* Mg4IrRhSn2 (space group P-6m2): MS-PBEl density of electronic states g(E) within roughly 0.2 eV on either side of the Fermi level 0.399 states/eV per atom
* zirconium monosulfide (space group P4/nmm): GFN1-xTB (tight binding) density of electronic states g(E) within roughly 0.2 eV on either side of the Fermi level 3.760 states/eV per atom, average Fermi velocity 0.789 10⁵ m/s
* Ta4TiC2N3 (space group P3m1): PBEsol+SOC density of electronic states g(E) within roughly 0.2 eV on either side of the Fermi level 0.504 states/eV per atom, largest atomic spin magnetic moment 0.373 Bohr magnetons, magnitude of the largest atomic orbital magnetic moment 0.011 Bohr magnetons
* Ta4Cr3 (space group P6/mmm), +1.2% uniaxial strain along [0001]: BEEF-vdW density of electronic states g(E) within roughly 0.2 eV on either side of the Fermi level 0.807 states/eV per atom, ΔE vs. the undeformed cell 2.061 meV per atom, applied uniaxial stress (σ > 0 for tension) 3.750 GPa
* MgLaIr2Ge2 (space group P-3m1): SCAN density of electronic states g(E) within roughly 0.2 eV on either side of the Fermi level 0.484 states/eV per atom
* C2Si3 (space group R3m): SOGGA11 density of electronic states g(E) within roughly 0.2 eV on either side of the Fermi level 0.145 states/eV per atom
* hexagonal diamond tin: PBEsol+SOC density of electronic states g(E) within roughly 0.2 eV on either side of the Fermi level 0.072 states/eV per atom
* ScAgCuCd (space group F-43m): BEEF-vdW density of electronic states g(E) within roughly 0.2 eV on either side of the Fermi level 0.720 states/eV per atom, average Fermi velocity 4.606 10⁵ m/s